DFT results

Task: estimate the DFT (r2SCAN) result for Sc2Ni6B in R-3m, No. 166.
Answer: unscreened intraband plasma energy 2.87 eV, lowest bare plasma energy over all polarisations 2.46 eV, position of the lowest plasmon resonance 11.29 eV, plasmonic quality factor −ε1/ε2 at 633 nm 0.19, solar-weighted absorptance of an optically thick sample 42 % and luminous transmittance T_lum for a 10 nm thin film 21 %

Task: estimate the r²SCAN+rVV10 result for HfI3 in P63/mcm, No. 193.
Answer: unscreened intraband plasma energy 2.37 eV, lowest bare plasma energy over all polarisations 0.93 eV, position of the lowest plasmon resonance 1.65 eV, interband absorption onset energy 0.51 eV, width Δ(ħω) of the transparency band above the plasmon 1.78 eV and solar-weighted absorptance of an optically thick sample 75 %

Q: What does DFT (r2SCAN) give for U2OsAl3 in P63/mmc?
A: The unscreened intraband plasma energy is 2.62 eV, the lowest bare plasma energy over all polarisations is 2.54 eV, the position of the lowest plasmon resonance is 15.96 eV, the solar-weighted absorptance of an optically thick sample is 42 %, the luminous transmittance T_lum for a 10 nm thin film is 15 % and the spectral width of the hyperbolic regime is 0.00 eV.

Q: What does DFT (r2SCAN) give for Sr3Pt8Au in R3m?
A: The unscreened intraband plasma energy is 4.05 eV, the lowest bare plasma energy over all polarisations is 3.93 eV, the position of the lowest plasmon resonance is 23.42 eV, the plasmonic quality factor −ε1/ε2 at 633 nm is 0.27, the solar-weighted absorptance of an optically thick sample is 40 % and the luminous transmittance T_lum for a 10 nm thin film is 25 %.

Task: estimate the DFT (r2SCAN) result for LaPt2Al2 in P4/nmm, No. 129.
Answer: unscreened intraband plasma energy 4.62 eV, lowest bare plasma energy over all polarisations 2.77 eV, position of the lowest plasmon resonance 13.84 eV, plasmonic quality factor −ε1/ε2 at 633 nm 0.62, solar-weighted absorptance of an optically thick sample 37 % and luminous transmittance T_lum for a 10 nm thin film 37 %

Q: What does DFT (r2SCAN) give for Y2Cu2Bi in P4/mbm, No. 127?
A: The unscreened intraband plasma energy is 3.04 eV, the lowest bare plasma energy over all polarisations is 2.59 eV, the position of the lowest plasmon resonance is 13.91 eV, the solar-weighted absorptance of an optically thick sample is 44 %, the luminous transmittance T_lum for a 10 nm thin film is 23 % and the spectral width of the hyperbolic regime is 0.00 eV.

Task: estimate the DFT (r2SCAN) result for MnRhCuGa in F-43m, No. 216.
Answer: unscreened intraband plasma energy 4.50 eV, position of the lowest plasmon resonance 14.59 eV, solar-weighted absorptance of an optically thick sample 40 %, luminous transmittance T_lum for a 10 nm thin film 24 % and avg. Im ε_inter for λ from 800 to 2500 nm 37

Q: What does DFT (r2SCAN) give for ScIn in P4/mmm, No. 123?
A: The unscreened intraband plasma energy is 4.05 eV, the lowest bare plasma energy over all polarisations is 3.81 eV, the position of the lowest plasmon resonance is 13.03 eV, the solar-weighted absorptance of an optically thick sample is 47 %, the luminous transmittance T_lum for a 10 nm thin film is 26 % and the spectral width of the hyperbolic regime is 0.00 eV.